monoclinic Al4Ge2W3 in C2 / DFT-r2SCAN / interband ε2 averaged over 800–2500 nm: 18
tetragonal Mn4NbP2 in P42/mnm / DFT-r2SCAN / interband ε2 averaged over 800–2500 nm: 48
trigonal Al2C2HfNb3 in P3m1 / DFT-r2SCAN / interband ε2 averaged over 800–2500 nm: 28
Rh3SnB in R-3m / DFT-r2SCAN / interband ε2 averaged over 800–2500 nm: 37
monoclinic BaInRh in P21/c / DFT-r2SCAN / interband ε2 averaged over 800–2500 nm: 26
orthorhombic Ir2SiTa in Cmcm / DFT-r2SCAN / interband ε2 averaged over 800–2500 nm: 20
Nb2RhSe6 in C2/m / r2SCAN+rVV10 / interband ε2 averaged over 800–2500 nm: 8.8
Ge2SbTe4 in C2/m / r2SCAN+rVV10 / interband ε2 averaged over 800–2500 nm: 18
tetragonal AsCuHfSi in P4/nmm / DFT-r2SCAN / interband ε2 averaged over 800–2500 nm: 24
monoclinic Pd2Sc in C2/m / DFT-r2SCAN / interband ε2 averaged over 800–2500 nm: 24
tetragonal Mn2VZn in P4/mmm / DFT-r2SCAN / interband ε2 averaged over 800–2500 nm: 14
tetragonal BGeTa4 in P4/mcc / DFT-r2SCAN / interband ε2 averaged over 800–2500 nm: 32
Hf7Co2Sn2 in Imm2 / DFT-r2SCAN / interband ε2 averaged over 800–2500 nm: 30
Ca2La2In2N in I41/amd / DFT-r2SCAN / interband ε2 averaged over 800–2500 nm: 20
orthorhombic BIr2Zn2 in Cmcm / DFT-r2SCAN / interband ε2 averaged over 800–2500 nm: 28
orthorhombic B6Nb4Ta in Cmmm / DFT-r2SCAN / interband ε2 averaged over 800–2500 nm: 37
orthorhombic NNiTi2 in Cmcm / DFT-r2SCAN / interband ε2 averaged over 800–2500 nm: 34
Zr2SnSiTe2 in P-4m2 / DFT-r2SCAN / interband ε2 averaged over 800–2500 nm: 14
tetragonal AgNNiSr2 in P4/mmm / DFT-r2SCAN / interband ε2 averaged over 800–2500 nm: 13
Ni2RhPd in I4/mmm / DFT-r2SCAN / interband ε2 averaged over 800–2500 nm: 53
tetragonal platinum monoboride in I4/mmm / DFT-r2SCAN / interband ε2 averaged over 800–2500 nm: 9.8
tetragonal AlIrRh2 in I4/mmm / DFT-r2SCAN / interband ε2 averaged over 800–2500 nm: 52
orthorhombic Ga6PtRu5 in Immm / DFT-r2SCAN / interband ε2 averaged over 800–2500 nm: 16
tetragonal Ge2Ni2PdPt in P4mm / DFT-r2SCAN / interband ε2 averaged over 800–2500 nm: 39